First-principles data

[Meep, on r2SCAN] Ti2WTc (Fm-3m): dense L/S contrast of the mask = 91.2 %, mask-induced best-focus difference between two pitches = 13.4 nm
[Meep, on r2SCAN+rVV10] FeSi-type ZrSb: dense L/S contrast of the mask = 92.4 %, mask-induced best-focus difference between two pitches = 9.4 nm
[Meep, on r2SCAN+rVV10] Mg3Pd4Bi (Im-3m): dense L/S contrast of the mask = 95.4 %, mask-induced best-focus difference between two pitches = 10.4 nm
[Meep, on r2SCAN+rVV10] Ni5ZnAl2 (Pbam): dense L/S contrast of the mask = 95.4 %, mask-induced best-focus difference between two pitches = 6.6 nm
[Meep, on r2SCAN] CaTi2O4 (Cmcm): dense L/S contrast of the mask = 100 %, mask-induced best-focus difference between two pitches = 14.9 nm
[Meep, on r2SCAN] alpha-Ca: dense L/S contrast of the mask = 96.4 %, mask-induced best-focus difference between two pitches = 22.2 nm
[Meep, on r2SCAN] YIrGe (Pnma): dense L/S contrast of the mask = 96.6 %, mask-induced best-focus difference between two pitches = 5.6 nm
[Meep, on r2SCAN] BiIn2O5 (C2/c): dense L/S contrast of the mask = 100 %, mask-induced best-focus difference between two pitches = 12.1 nm
[Meep, on r2SCAN+rVV10] MgSnBi2 (I-42d): dense L/S contrast of the mask = 93.0 %, mask-induced best-focus difference between two pitches = 15.4 nm
[Meep, on r2SCAN] Heusler YAu2In (Fm-3m): dense L/S contrast of the mask = 95.1 %, mask-induced best-focus difference between two pitches = 8.4 nm
[Meep, on r2SCAN] HfTi2N (C2/m): dense L/S contrast of the mask = 94.7 %, mask-induced best-focus difference between two pitches = 7.4 nm
[Meep, on r2SCAN] YAuAl (Pnma): dense L/S contrast of the mask = 93.3 %, mask-induced best-focus difference between two pitches = 8.0 nm